First-principles data

According to PET-MAD, by classical dynamics, copper(I) selenide [P-1] (element: Cu, temperature: 600, vacancies: 0) (remark: from a line fitted to a curved Arrhenius plot) has an activation energy of Cu's diffusion in the perfect crystal, in dynamics under a universal potential of 0.30 eV.